With DFT (PBEsol), we obtain for Pd4Au (I4/mmm, No. 139) a second-order elastic constant C33 of 232.5 GPa, a second-order elastic constant C44 of 77.35 GPa, a VRH Poisson's ratio of 0.384, a longitudinal acoustic velocity (polycrystalline average) of 4.389 km s⁻¹, an aggregate shear-wave velocity V_S of 1.908 km s⁻¹ and a Debye temperature from elastic constants of 259.9 K.